Computed values

AlNbBr₈ in #63; r2SCAN+rVV10; mass density 3.99 g/cm3
BaZrSiO₅ in #15; r2SCAN; mass density 4.86 g/cm3
SrRhPtGe₂ in #119; r2SCAN (remark: elastically unstable); mass density 9.14 g/cm3
Ti₂N in #164; r2SCAN; mass density 4.93 g/cm3; vs experimental value: Ti2N (P42/mnm): density = 4.913 g/cm³ (X-ray density)
LaMn₄O(BO₃)₃ in #8; r2SCAN+U; mass density 4.45 g/cm3
Ba₂SrCa₃ in #65; r2SCAN; mass density 2.53 g/cm3
UCo₂ in #227; r2SCAN; mass density 14.5 g/cm3; vs experimental value: density = 13.83 g/cm³ (C15)
Ca₃Pd₂Sb₄ in #12; r2SCAN+rVV10; mass density 6.09 g/cm3